We ran DFT-r2SCAN on In6WO12 (R-3, #148) and found that its ΔH_f is -1.95 eV atom⁻¹. We ran r²SCAN+rVV10 on Ag16Hg8CrSn7Se32 (Cm, #8) and found that its ΔH_f is -0.26 eV atom⁻¹. When VBO4 (I-4, #82) is calculated with DFT-HSE06, the ΔH_f is -2.42 eV atom⁻¹. We ran r²SCANh on CaZn15Si16As16P16 (C2, #5) and found that its ΔH_f is -0.35 eV atom⁻¹. When Ag2In2GeS6 (Cc) is calculated with DFT-r2SCAN, the ΔH_f is -0.53 eV atom⁻¹. When Bi3SeCl7 (P3m1, #156) is calculated with vdW-DF-cx, the ΔH_f is -1.00 eV atom⁻¹. We ran r²SCAN+rVV10 on Zr3Tc2Ag (P4/mmm, #123) and found that its ΔH_f is -0.34 eV atom⁻¹. When dysprosium orthoniobate (I41/a, #88) is calculated with DFT-r2SCAN, the ΔH_f is -3.48 eV atom⁻¹. We ran DFT-r2SCAN on YMoNF (Pnma, #62) (treated as non-magnetic) and found that its ΔH_f is -1.70 eV atom⁻¹. We ran DFT-r2SCAN on La15ScSi24O72 (P1) and found that its ΔH_f is -3.34 eV atom⁻¹. When Sc2Ir5B3 (P4/mbm) (no spin) is calculated with DFT-r2SCAN, the ΔH_f is -0.72 eV atom⁻¹. When Ge2Cl3F (P-1, #2) is calculated with r²SCAN+rVV10, the ΔH_f is -1.22 eV atom⁻¹. When Pt5B2 (C2/c, #15) is calculated with DFT-r2SCAN, the ΔH_f is -0.19 eV atom⁻¹. When L10 CoPd is calculated with DFT-r2SCAN, the ΔH_f is 0.06 eV atom⁻¹. When FeSi-type RuGe is calculated with r²SCAN+rVV10, the ΔH_f is -0.28 eV atom⁻¹. We ran DFT-r2SCAN on Zn16Hf15VO48 (P1) and found that its ΔH_f is -2.82 eV atom⁻¹. When CsCl-type LaIn (Pm-3m) is calculated with r²SCAN+rVV10, the ΔH_f is -0.64 eV atom⁻¹. When Y7In3O2 (I4/mmm, #139) is calculated with r²SCAN+rVV10, the ΔH_f is -1.44 eV atom⁻¹. We ran r²SCAN+D4 on ZrSeS (P3m1, #156) and found that its ΔH_f is -1.69 eV atom⁻¹. When La3InTe2 (Immm) is calculated with DFT-r2SCAN, the ΔH_f is -1.44 eV atom⁻¹. When Cs2MnCl4F2 (I4/mmm, #139) is calculated with r²SCAN+U+rVV10, the ΔH_f is -2.09 eV atom⁻¹. We ran DFT-r2SCAN on spinel sodium wolframate and found that its ΔH_f is -2.34 eV atom⁻¹. Experimentally, it has a formation enthalpy of -1544.7 kJ/mol (single crystal, 298.15 K, solution calorimetry). When Mn2Fe3Al3 (Cm, #8) is calculated with DFT-r2SCAN, the ΔH_f is -0.19 eV atom⁻¹. We ran r²SCAN+U on In7SnV8O28 (C2) and found that its ΔH_f is -2.18 eV atom⁻¹.